First-principles data

Formula & Symmetry & Theory & Formation enthalpy [eV atom⁻¹] & measured \\
\hline
Ba8Si2Te7 & P2/c & r²SCAN+rVV10 & -1.8 & - \\
Zn4Ta2O9 & P-3c1 & r²SCAN & -2.3 & - \\
ZrCl2 & P6_3/mmc & r²SCAN+D4 & -2.0 & ZrCl2 (phase not stated): formation enthalpy = -120 kcal/mol (single crystal, 298.15 K) \\
W2C & Pnnm & r²SCAN & 0.0 & W2C (phase not stated): formation enthalpy = -6.3 kcal/mol (298 K, combustion calorimetry) \\
W6O17 & P2/m & r²SCAN & -2.3 & - \\
ordered BaHf0.5Zr0.5N2 & I-4 & r²SCAN & -1.5 & - \\
Na14LiCuSi16O16N16 & P1 & r²SCAN & -1.9 & - \\
Bi5Ti2Ta15Nb2O54 & P1 & r²SCANh & -2.8 & - \\
ordered AgGa0.5Al0.5O2 & P-3m1 & r²SCAN & -1.8 & - \\
HoTi31C31H & C2/m & r²SCAN & -0.9 & - \\
Sc14Hf15N30 & P-3m1 & r²SCAN & -2.1 & - \\
Zr4TlC2 & P6_3/mmc & r²SCAN & -0.7 & - \\